(101) TiVAs surface [P4/nmm], 9.5 Å film by HSE06 hybrid DFT => work function 2.79 eV
YSeF [Pnma], neutral H interstitial, 24-atom cell by r2SCAN meta-GGA => net spin moment of the cell 1 μB, largest spin moment on one atom 0.201 μB